Calculations on orthorhombic RbB3H8 (space group Cmcm, no. 63) with r²SCAN yield an energy of formation of -0.27 eV/atom.

Calculations on orthorhombic Ga2Cu5Pd (space group Pbam, no. 55) with r²SCAN yield an energy of formation of -0.19 eV/atom.

Calculations on monoclinic ZnAuNb2 (space group P2_1/m, no. 11) with r²SCAN yield an energy of formation of -0.10 eV/atom.

Calculations on cubic Tl3Lu (space group Pm-3m, no. 221) with r²SCAN yield an energy of formation of -0.17 eV/atom.

With r²SCAN, we obtain for monoclinic InZnNi4 (space group C2/m, no. 12) an energy of formation of -0.05 eV/atom.

Calculations on ScMo2Al (space group F-43m) with r²SCAN yield an energy of formation of -0.20 eV/atom.

With r²SCAN, we obtain for tetragonal Fe4MnTi5 (space group P4/mmm, no. 123) an energy of formation of -0.20 eV/atom.

With r²SCAN, we obtain for Sr2Cu2CmRuO9 (space group P3m1) an energy of formation of -1.93 eV/atom.